Calculated properties

* wurtzite ZnO in P63mc, Ir on Zn's site, charge +3: r2SCAN (remark: such values missed their lab check) initial-state O 1s core-level binding-energy shift relative to the perfect crystal, averaged over 3 atoms 1.9 Å from the defect center 3.11 eV, oxygen 1s initial-state core-level shift (CLS) in binding energy with respect to the pristine crystal, for the one atom with the lower value among 2 inequivalent types 2.1 Å from the center of the defect 1.93 eV, initial-state ΔE_B(O 1s) w.r.t. perfect crystal (one atom at r = 2.1 Å from defect center, higher-valued of 2 site types at this r) 2.03 eV
* monoclinic ZrO2 in P21/c, vacancy–silicon complex (Va_{O}–Si_{Zr}), +2 charge state, on two oxygen sites, the first with 4 zirconium neighbors at 2.15–2.27 Å, the second with 3 at 2.05–2.16 Å: r2SCAN (remark: such values missed their lab check) oxygen 1s initial-state core-level shift (CLS) in binding energy with respect to the pristine crystal, for the one atom with the lower value among 2 inequivalent types 3.1 Å from the center of the defect 0.31 eV, initial-state ΔE_B(O 1s) w.r.t. perfect crystal (one atom at r = 3.1 Å from defect center, higher-valued of 2 site types at this r) 0.48 eV, oxygen 1s initial-state core-level shift (CLS) in binding energy with respect to the pristine crystal, for the one atom with the lower value among 2 inequivalent types 3.5 Å from the center of the defect 0.39 eV, oxygen 1s initial-state chemical shift in binding energy, referenced to the perfect lattice and averaged over the 2 atoms in the higher-valued of 2 distinct sets lying 3.5 Å from the centre of the defect 0.51 eV, O 1s binding energy shift relative to defect-free bulk in the initial-state approximation (single atom 4.8 Å from the defect centre) 0.73 eV
* alpha-quartz SiO2 in P3221, sulfur–aluminum complex (S_{O}–Al_{Si}), net charge -1 e: r2SCAN (remark: such values missed their lab check) initial-state ΔE_B(O 1s) w.r.t. perfect crystal (one atom at r = 3.8 Å from defect center, higher-valued of 2 site types at this r) -0.83 eV, O 1s binding energy shift relative to defect-free bulk in the initial-state approximation (single atom 3.9 Å from the defect centre) -0.72 eV
* monoclinic HfO2, tin incorporated on the hafnium sublattice (Sn_{Hf}), net charge 0 e: r2SCAN (remark: such values missed their lab check) initial-state O 1s core-level binding-energy shift relative to the perfect crystal, averaged over 2 atoms 2.0 Å from the defect center 0.11 eV, initial-state ΔBE(O 1s) w.r.t. perfect crystal (one atom at r = 2.1 Å from defect center, 3rd highest value of 3 site types at this r) 0.01 eV, O 1s BE shift vs. defect-free bulk in the initial-state approximation (single atom 2.1 Å from the defect centre, 2nd highest in value of 3 environments at this distance) 0.07 eV, initial-state O 1s core-level binding-energy shift relative to the perfect crystal (single atom 2.1 Å from the defect center, highest value among 3 inequivalent sites at that distance) 0.21 eV, O 1s binding energy shift relative to defect-free bulk in the initial-state approximation (single atom 2.2 Å from the defect centre) 0.12 eV, O 1s binding energy shift relative to defect-free bulk in the initial-state approximation (single atom 2.4 Å from the defect centre) -0.22 eV
* Si2N2O in Cmc21, P on Si's site, charge -1: r2SCAN (remark: such values missed their lab check) O 1s binding energy shift relative to defect-free bulk in the initial-state approximation (single atom 4.0 Å from the defect centre) -0.96 eV, O 1s binding energy shift relative to defect-free bulk in the initial-state approximation (single atom 4.4 Å from the defect centre) -1.07 eV, N 1s binding energy shift relative to defect-free bulk in the initial-state approximation (single atom 5.0 Å from the defect centre) -1.02 eV, N 1s binding energy shift relative to defect-free bulk in the initial-state approximation (single atom 5.1 Å from the defect centre) -0.96 eV
* ordered Hf0.5Zr0.5O2 in Pc, hydrogen–vacancy complex (H_{i}–Va_{O}), polar orthorhombic phase, alternating Hf/Zr (001) layers, charge state -3, O site coordinated by 2 Zr (2.04–2.16 Å) and 1 Hf (2.13 Å): r2SCAN (remark: such values missed their lab check) O 1s binding energy shift relative to defect-free bulk in the initial-state approximation (single atom 2.4 Å from the defect centre) -0.35 eV, initial-state ΔBE(O 1s) w.r.t. perfect crystal (one atom at r = 2.7 Å from defect center, 3rd highest value of 3 site types at this r) -0.67 eV, O 1s BE shift vs. defect-free bulk in the initial-state approximation (single atom 2.7 Å from the defect centre, 2nd highest in value of 3 environments at this distance) -0.49 eV, initial-state ΔE_B(O 1s) w.r.t. perfect crystal (mean of 2 atoms at r = 2.7 Å from defect center, highest-valued of 3 site types at this r) -0.34 eV, oxygen 1s initial-state core-level shift (CLS) in binding energy with respect to the pristine crystal, for the one atom with the lower value among 2 inequivalent types 2.9 Å from the center of the defect -0.33 eV, initial-state ΔE_B(O 1s) w.r.t. perfect crystal (one atom at r = 2.9 Å from defect center, higher-valued of 2 site types at this r) -0.26 eV
* monoclinic Ga2O3, lithium interstitial (Li_{i}), net charge +1 e: r2SCAN (remark: such values missed their lab check) initial-state O 1s core-level binding-energy shift relative to the perfect crystal, averaged over 3 atoms 1.8 Å from the defect center 0.56 eV, O 1s binding energy shift relative to defect-free bulk in the initial-state approximation (single atom 2.2 Å from the defect centre) 0.39 eV, initial-state O 1s core-level binding-energy shift relative to the perfect crystal, averaged over 3 atoms 3.0 Å from the defect center 0.37 eV, initial-state O 1s core-level binding-energy shift relative to the perfect crystal, averaged over 2 atoms 3.4 Å from the defect center 0.30 eV, initial-state O 1s core-level binding-energy shift relative to the perfect crystal, averaged over 2 atoms 3.7 Å from the defect center 0.56 eV
* sapphire (Al2O3), ruthenium interstitial (Ru_{i}), net charge -2 e: r2SCAN (remark: such values missed their lab check) O 1s binding energy shift relative to defect-free bulk in the initial-state approximation (single atom 1.0 Å from the defect centre) -2.06 eV, O 1s binding energy shift relative to defect-free bulk in the initial-state approximation (single atom 2.6 Å from the defect centre) -0.71 eV, O 1s binding energy shift relative to defect-free bulk in the initial-state approximation (single atom 2.7 Å from the defect centre) -0.64 eV, O 1s binding energy shift relative to defect-free bulk in the initial-state approximation (single atom 2.8 Å from the defect centre) -1.08 eV, oxygen 1s initial-state core-level shift (CLS) in binding energy with respect to the pristine crystal, for the one atom with the lower value among 2 inequivalent types 2.9 Å from the center of the defect -1.24 eV, initial-state ΔE_B(O 1s) w.r.t. perfect crystal (one atom at r = 2.9 Å from defect center, higher-valued of 2 site types at this r) -0.56 eV
* InGaZnO4 in P2/m, vacancy–tin complex (Va_{Zn}–Sn_{Ga}), row-ordered Ga/Zn, charge state -1: r2SCAN (remark: such values missed their lab check) O 1s binding energy shift relative to defect-free bulk in the initial-state approximation (single atom 1.4 Å from the defect centre) -0.43 eV, O 1s binding energy shift relative to defect-free bulk in the initial-state approximation (single atom 1.6 Å from the defect centre) -0.39 eV, O 1s binding energy shift relative to defect-free bulk in the initial-state approximation (single atom 2.7 Å from the defect centre) -1.13 eV, O 1s binding energy shift relative to defect-free bulk in the initial-state approximation (single atom 2.8 Å from the defect centre) -0.12 eV, oxygen 1s initial-state core-level shift (CLS) in binding energy with respect to the pristine crystal, for the one atom with the lower value among 2 inequivalent types 2.9 Å from the center of the defect -1.20 eV, initial-state ΔE_B(O 1s) w.r.t. perfect crystal (one atom at r = 2.9 Å from defect center, higher-valued of 2 site types at this r) 0.02 eV
* cubic Y2O3, interstitial oxygen (O_{i}), net charge -2 e: r2SCAN (remark: such values missed their lab check) O 1s binding energy shift relative to defect-free bulk in the initial-state approximation (single atom 0.0 Å from the defect centre) -1.54 eV, initial-state O 1s core-level binding-energy shift relative to the perfect crystal, averaged over 3 atoms 2.6 Å from the defect center -0.86 eV, initial-state O 1s core-level binding-energy shift relative to the perfect crystal, averaged over 3 atoms 2.7 Å from the defect center -0.76 eV, initial-state O 1s core-level binding-energy shift relative to the perfect crystal, averaged over 3 atoms 3.7 Å from the defect center -0.49 eV, initial-state O 1s core-level binding-energy shift relative to the perfect crystal, averaged over 2 atoms 4.1 Å from the defect center -0.54 eV
* hexagonal La2O3 in P-3m1, vacancy–nitrogen complex (Va_{O}–N_{O}), q = +1, sites: O (4 La at 2.37–2.45 Å) and O (6 La at 2.73 Å): r2SCAN (remark: such values missed their lab check) initial-state O 1s core-level binding-energy shift relative to the perfect crystal, averaged over 2 atoms 3.0 Å from the defect center 0.19 eV, initial-state O 1s core-level binding-energy shift relative to the perfect crystal, averaged over 2 atoms 3.2 Å from the defect center 0.15 eV, initial-state O 1s core-level binding-energy shift relative to the perfect crystal, averaged over 2 atoms 3.3 Å from the defect center 0.06 eV, O 1s binding energy shift relative to defect-free bulk in the initial-state approximation (single atom 4.0 Å from the defect centre) 0.20 eV, initial-state O 1s core-level binding-energy shift relative to the perfect crystal, averaged over 2 atoms 4.3 Å from the defect center 0.21 eV, O 1s binding energy shift relative to defect-free bulk in the initial-state approximation (single atom 5.6 Å from the defect centre) 0.24 eV
* zircon-type ZrSiO4, fluorine incorporated on the oxygen sublattice (F_{O}), net charge +1 e: r2SCAN (remark: such values missed their lab check) O 1s binding energy shift relative to defect-free bulk in the initial-state approximation (single atom 2.4 Å from the defect centre) 0.68 eV, O 1s binding energy shift relative to defect-free bulk in the initial-state approximation (single atom 2.6 Å from the defect centre) 0.40 eV, initial-state O 1s core-level binding-energy shift relative to the perfect crystal, averaged over 2 atoms 2.7 Å from the defect center 0.52 eV, initial-state O 1s core-level binding-energy shift relative to the perfect crystal, averaged over 2 atoms 2.8 Å from the defect center 0.34 eV, initial-state O 1s core-level binding-energy shift relative to the perfect crystal, averaged over 2 atoms 2.9 Å from the defect center 0.35 eV, initial-state O 1s core-level binding-energy shift relative to the perfect crystal, averaged over 2 atoms 3.1 Å from the defect center 0.30 eV